First-principles data

When the reaction B-N + H2O → B-OH + H-N of one molecule with one B-N bond in amorphous SiBCN containing 8 atomic percent hydrogen (modeled as Si₂₈B₂₄N₅₄C₈H₁₀) (at one 1.44 Å bond picked for a low product, with the attacked B bonded to 2 N and 1 C, and the leaving N to 1 H and 2 B at angles of 104° and 114° to the bond, with the molecule beside it, before it reacts) is calculated with r2SCAN+rVV10 (remark: the glass is a bond-switching model), the q_Bader(attacked B) is 2.15 e, the QTAIM charge of the leaving N atom is -2.00 e, the net atomic charge of the molecule's O from Bader analysis is -1.30 e and the atoms-in-molecules (AIM) net charge of the transferred hydrogen is 0.62 e.